Computed values

[r2SCAN] polar orthorhombic (space group No. 29) ZrO₂ co-substituted with Y (12.5% of cation sites) and Ce (6.25% of cation sites) plus compensating O-site vacancies (3.12% of O sites), at zero stress, single quasirandom Zr₂₆Y₄Ce₂O₆₂ supercell without domain walls, tensor axes: 1 long axis, 3 along P (P = 0 in fluorite) (remark: not checked against measurements; the polar phase is strongly distorted): piezoelectric charge coefficient (d33) = -0.5 pm/V, piezoelectric charge coefficient (d31) = 0.8 pm/V, piezoelectric charge coefficient (d32) = -2.3 pm/V, piezoelectric charge coefficient (d15) = 0.9 pm/V, piezoelectric charge coefficient (d24) = 13.1 pm/V, film piezoelectric modulus d33,f under substrate clamping, along c = -1.03 pm/V
[LAK on r2SCAN geometries] amorphous In-Ga-Zn-O (In:Ga:Zn = 2:1:1), O atom (bonded to 1 In and 3 Zn; 2.79 Å from the defect) at an O vacancy holding two H (charge +2; as one H on metal and a hydroxyl; the missing O was bonded to 1 In, 1 Ga and 1 Zn; nearest metals Ga at 1.8 Å, Zn at 2.1 Å, In at 2.1 Å, Ga at 3.0 Å and Zn at 3.6 Å) (remark: such values missed their lab check; a learned potential made the glass; includes a lasting rearrangement of the glass): ¹⁷O C_Q = 2.18 MHz
[PBE0-D3(BJ)//ωB97X-D3(BJ)] Cl⁻ + CrO₂⁺ ion-pair channel of gas-phase CrO₂Cl under electron impact (remark: not checked against measurements; the double hybrid and the other functionals disagree): reaction threshold energy from thermochemistry at 0 K = 9.90 eV
[transition-state theory on ωB97M(2)//PBE0-D3(BJ)] gas-phase reaction Zr(OiPr)4 + H2O → Zr(OH)(OiPr)3 + iPrOH (remark: not checked against measurements; the saddle lies below the separated products; a structure keeps a stray imaginary mode; the reactants first form a complex; the barrier from the reactants' complex may be much higher): log10 of the effective first-order rate constant in s⁻¹ for 100 Pa of coreactant at 200 °C = 1.0, log10 of the effective first-order rate constant in s⁻¹ for 100 Pa of coreactant at 300 °C = 0.9, log10 of the effective first-order rate constant in s⁻¹ for 100 Pa of coreactant at 400 °C = 0.8
[HSE06] Er-doped polar orthorhombic ZrO₂ (Pca2₁) with Er on 18.8% of cation sites and charge-compensating vacancies on 4.69% of O sites, cell and ions relaxed to zero stress, single Zr₂₆Er₆O₆₁ SQS cell (remark: not checked against measurements; the polar phase is strongly distorted; a more distorted form of the stress-free polar phase is lower): mean optical dielectric constant = 4.47
[ωB97M(2)//PBE0-D3(BJ)] gas-phase reaction GeEt4 + HF → GeEt3F + C2H6 (remark: not checked against measurements; the barrier from the reactants' complex may be much higher): one-step activation enthalpy at 298 K relative to the separated reactants = 148.0 kJ mol⁻¹
[detailed balance with unit sticking on rev-vdW-DF2] CH₃C(O)NCH₂ on the (0001) surface of ruthenium (remark: this method missed its lab check on binding energies): log10 of the rate constant for desorption in s⁻¹ at 200 °C = -11.4, log10 of the rate constant for desorption in s⁻¹ at 300 °C = -6.1, log10 of the rate constant for desorption in s⁻¹ at 400 °C = -2.4
[PBEsol] wurtzite GaN, Bᵢ, at the lowest point of the migration energy curve (remark: a rival form or path lies close; not checked against measurements): relaxation volume of the defect with charge +3, electron chemical potential at the VBM = 13.3 Å^3, defect relaxation volume in charge state +3 at E_F = E_CBM = 30.1 Å^3
[PBEsol on HSE06 geometries] zinc blende SiGe (space group F4̄3m, #216), Feᵢ, an ordered alloy, charge 0, spin 1, about Td symmetry, nucleus: Ge with 4 Si at 2.40 Å, 4.8 Å from the atom with the most spin, mean of 4 alike (remark: the isotropic part lacks core polarization): a_iso(⁷³Ge) = 3.42 MHz, ⁷³Ge dipolar hyperfine constant T (A∥ = a_iso + 2T) = -0.11 MHz
[rev-vdW-DF2] reaction Co(iPr-amd)* + O* → Co(CH3CH(CH2)NC(CH3)NCH(CH3)CH3)* + OH* on Co(0001), iPr-amd: N,N'-diisopropylacetamidinate (remark: this method puts whole depositions too far uphill): surface reaction energy ΔE, each adsorbate in its own cell = 0.20 eV
[HSE06-D3//r2SCAN+rVV10] SiMe2(NMe2)2 adsorbed on bare AlN(10-10), coverage 1.08 per nm², reacted: split into SiC4H12N (on Al and N) and C2H6N (on Al), 1 Si-N bond opened (remark: not checked against measurements; other products may be lower): reactive adsorption energy from the gas (negative if exothermic) = -4.41 eV
[HSE06 (relaxed in HSE06)] a-InGaZnO (In:Ga:Zn = 2:3:1) with one O atom replaced by Cl, site: O, original bond lengths: O–Ga 1.94 and 2.06 Å, O–In 2.23 and 2.37 Å (remark: a learned potential made the glass; not checked against measurements; one site in one model): reaction energy ΔE for V_O (charge 0) + ½Cl₂ → filled site (charge +1) with E_F at the conduction band minimum (negative if favourable) = -1.78 eV, reaction energy ΔE for V_O (charge +2) + ½Cl₂ → filled site (charge +1) with E_F at the conduction band minimum (negative if favourable) = -1.83 eV
[RPBE//r2SCAN+rVV10] α-cristobalite SiO₂(101) at a single-silanol coverage of 4.9 groups/nm², etch step (*O)3HfF + HCl(g) → (*O)2HfClF···*OH (HCl adding across the Hf-O back bond; Hf in place of the reacting Si atom), 1.63 nm² surface cell (remark: not checked against measurements): relative energy of the product (separated reactants = 0) = -0.14 eV, ΔE_rxn (separated reactants → product, best site found) = -0.49 eV
[r2SCAN-D4//ωB97X-D3(BJ)] gas-phase dissociative ionization e⁻ + YH(OEt)2 → Y(OEt)2⁺ + H + 2 e⁻ (remark: not checked against measurements): reaction threshold energy from thermochemistry at 0 K = 8.14 eV
[r2SCAN] regular O atom near the interface of amorphous Al2O3 on β-Ga2O3(-201), 3.4 Å into the amorphous Al2O3 from interface 1, total charge +1, reaction: O-H → H on another O, sought towards the channel's middle (remark: one path at one site in one model; the reactants have a lower arrangement; only H's modes are counted, with one too many at the saddle; not checked against measurements): ΔZPE of the forward barrier for H = -0.122 eV, ZPE correction to the forward barrier (D) = -0.087 eV, zero-point shift of the backward barrier, protium = -0.112 eV, change in reverse barrier height due to zero-point energy, D case = -0.079 eV, change in reaction energy due to zero-point energy, for hydrogen = -0.010 eV, reaction-energy shift from zero-point motion for ²H = -0.007 eV
[LAK with a full core hole on r2SCAN geometries] amorphous form of In₂O₃, O atom (neighbours In at 2.05 Å (which has 4 O), In at 2.07 Å (5 O), In at 2.08 Å (5 O)), quenched, defect-free, sample ID 2, 1 eV broadening applied, energy calibrant: measured ZnO peak (remark: not checked against measurements; a learned potential made the glass): X-ray absorption cross-section σ at O K-edge peak 1 of 3 = 0.87 Mb, O K-edge absorption cross section at the 2nd of 3 peaks = 0.68 Mb, σ_abs at the 3rd of 3 O K-edge peaks = 0.72 Mb
[r2SCAN + dilute-defect thermodynamics] TiSi (space group Pnma), 0.2 at.% excess Ti (remark: this method missed its lab check on diffusion in compounds; a lower path may exist): Q_eff ∥ b (300 °C, Si antisite-vacancy pair, formation + migration) = 13.05 eV
[DD-RSH-CAM] 2H-MoS2 (space group P63/mmc), Er on Mo's site (remark: this method missed its lab check): maximum stable charge state, q_max = 0.00 e
[r2SCAN with semicore states] amorphous form of Ga₂O₃, O atom (bonded to 2 Ga at 1.78 Å), pristine, quenched model 2 (remark: such values missed their lab check; a learned potential made the glass): ¹⁷O C_Q = 4.87 MHz
[PBE0-D3(BJ)//ωB97X-D3(BJ)] gas-phase dissociative electron attachment e⁻ + Ir(dmae)2 → Ir(dmae)⁻ + dmae, dmae: 2-dimethylaminoethoxo (remark: not checked against measurements; a ground state's spin is unsure): reaction threshold energy from thermochemistry at 0 K = 4.98 eV
[r2SCAN] amorphous In-Zn oxide (In:Zn = 1:1), O atom (bonded to 4 Zn; 3.96 Å from the defect) at interstitial H (charge -1; as a hydroxyl; nearest metals Zn at 2.4 Å, Zn at 2.6 Å, Zn at 2.7 Å, Zn at 2.7 Å and Zn at 2.9 Å) (remark: such values missed their lab check; a learned potential made the glass; it may ionize in a larger cell; metals trap two of the electrons, and in HSE06 such forms are almost never as stable as charge +1; includes a lasting rearrangement of the glass): ¹⁷O C_Q = 0.68 MHz, asymmetry parameter of the nuclear quadrupole interaction = 0.33
[HSE06 on r2SCAN geometries] amorphous In-Ga-Zn-O (In:Ga:Zn = 3:1:1), O atom (bonded to 2 In and 1 Ga; 3.73 Å from the defect) at an O vacancy holding two H (charge +2; as one H on metal and a hydroxyl; the missing O was bonded to 2 In and 2 Zn; nearest metals In at 2.0 Å, Zn at 2.2 Å, In at 2.4 Å, Zn at 2.7 Å and Zn at 3.1 Å) (remark: such values missed their lab check; a learned potential made the glass): ¹⁷O C_Q = 6.22 MHz
[DD-PBE0 on HSE06 geometries] rutile SnO2 (space group P42/mnm), interstitial O, charge +1, spin 1/2, about C1 symmetry, nucleus: Sn with 7 O at 1.94 to 2.34 Å, 2.28 Å from the atom with the most spin: spin-up minus spin-down electron count in the atom's Voronoi cell = -0.002 electrons
[r2SCAN+rVV10] pseudomorphic Cu overlayer on clean ZrN(100), 1-monolayer film: vacuum level relative to the Fermi level = 5.06 eV, d_min(first layer–N_sub) = 1.99 Å, net atomic charge from Bader analysis, per first-layer atom = -0.12 e, magnitude of the Hirshfeld spin population N↑ − N↓ per atom in the top layer = 0.00 μB, d-band center of the top layer relative to the Fermi level = -2.39 eV